With r²SCAN+rVV10, we obtain for BaCdSbP (space group P4/nmm, no. 129) a photon-energy span of the hyperbolic band of 1.20 eV, a CIELAB chroma of 10, a perceptual lightness L* of 60, an a* of 1, a yellowness (b*) of -10 and a smallest principal plasma frequency ħω_p of 0.22 eV. Calculations on CuThCl (space group P-3m1, no. 164) with r2SCAN yield a photon-energy span of the hyperbolic band of 0.00 eV, a CIELAB chroma of 10, a perceptual lightness L* of 64, an a* of -3, a yellowness (b*) of 9 and a smallest principal plasma frequency ħω_p of 0.25 eV. With r2SCAN, we obtain for ZrPtP (space group P-6m2, no. 187) a photon-energy span of the hyperbolic band of 0.00 eV, a CIELAB chroma of 1, a perceptual lightness L* of 74, an a* of 1, a yellowness (b*) of 1 and a smallest principal plasma frequency ħω_p of 3.97 eV. With r2SCAN, we obtain for Mg3Pd4Pb (space group Im-3m) a photon-energy span of the hyperbolic band of 0.00 eV, a CIELAB chroma of 20, a perceptual lightness L* of 83, an a* of 4, a yellowness (b*) of 20 and a smallest principal plasma frequency ħω_p of 6.33 eV. Calculations on LuNiCu4 (space group F-43m) with r2SCAN yield a photon-energy span of the hyperbolic band of 0.00 eV, a CIELAB chroma of 10, a perceptual lightness L* of 84, an a* of -1, a yellowness (b*) of 10 and a smallest principal plasma frequency ħω_p of 4.59 eV. Calculations on Cd7Sb2 (space group R-3m, no. 166) with r²SCAN+rVV10 yield a photon-energy span of the hyperbolic band of 0.00 eV, a CIELAB chroma of 1, a perceptual lightness L* of 92, an a* of 0.00, a yellowness (b*) of 1 and a smallest principal plasma frequency ħω_p of 5.88 eV. With r2SCAN, we obtain for Sc6Rh4Sn (space group P-6m2, no. 187) a photon-energy span of the hyperbolic band of 0.00 eV, a CIELAB chroma of 1, a perceptual lightness L* of 73, an a* of 1, a yellowness (b*) of -1 and a smallest principal plasma frequency ħω_p of 2.35 eV. With r2SCAN, we obtain for SrIr2B2 (space group Fddd, no. 70) a photon-energy span of the hyperbolic band of 0.00 eV, a CIELAB chroma of 1, a perceptual lightness L* of 70, an a* of 0.00, a yellowness (b*) of -1 and a smallest principal plasma frequency ħω_p of 1.90 eV. With r²SCAN+rVV10, we obtain for YThTe4Cl (space group I4mm, no. 107) a photon-energy span of the hyperbolic band of 1.11 eV, a CIELAB chroma of 6, a perceptual lightness L* of 67, an a* of -6, a yellowness (b*) of 0.00 and a smallest principal plasma frequency ħω_p of 0.16 eV. Calculations on LuBe13 (space group Fm-3c) with r2SCAN yield a photon-energy span of the hyperbolic band of 0.00 eV, a CIELAB chroma of 4, a perceptual lightness L* of 75, an a* of -1, a yellowness (b*) of 4 and a smallest principal plasma frequency ħω_p of 4.27 eV. Calculations on NiAs-type cobalt monoantimonide (space group P63/mmc, no. 194) with r2SCAN yield a photon-energy span of the hyperbolic band of 0.00 eV, a CIELAB chroma of 8, a perceptual lightness L* of 68, an a* of 7, a yellowness (b*) of 3 and a smallest principal plasma frequency ħω_p of 4.67 eV. Calculations on CsRe2P2 (space group I4/mmm, no. 139) with r²SCAN+rVV10 yield a photon-energy span of the hyperbolic band of 0.52 eV, a CIELAB chroma of 1, a perceptual lightness L* of 69, an a* of 1, a yellowness (b*) of 1 and a smallest principal plasma frequency ħω_p of 1.15 eV. With r²SCAN+rVV10, we obtain for NaCdBi (space group Pnma, no. 62) a photon-energy span of the hyperbolic band of 0.00 eV, a CIELAB chroma of 4, a perceptual lightness L* of 75, an a* of 2, a yellowness (b*) of -4 and a planar-surface α_s of 54 %. Calculations on CaIr2B2 (space group Fddd) with r²SCAN+rVV10 yield a photon-energy span of the hyperbolic band of 0.00 eV, a CIELAB chroma of 2, a perceptual lightness L* of 70, an a* of -1, a yellowness (b*) of -2 and a smallest principal plasma frequency ħω_p of 2.06 eV. Calculations on Sc2Sn7 (space group Immm, no. 71) with r2SCAN yield a photon-energy span of the hyperbolic band of 0.00 eV, a CIELAB chroma of 5, a perceptual lightness L* of 87, an a* of 0.00, a yellowness (b*) of 5 and a smallest principal plasma frequency ħω_p of 2.67 eV. With r2SCAN, we obtain for BaPbSn4 (space group P6/mmm, no. 191) a photon-energy span of the hyperbolic band of 0.30 eV, a CIELAB chroma of 2, a perceptual lightness L* of 86, an a* of -1, a yellowness (b*) of -2 and a smallest principal plasma frequency ħω_p of 3.52 eV.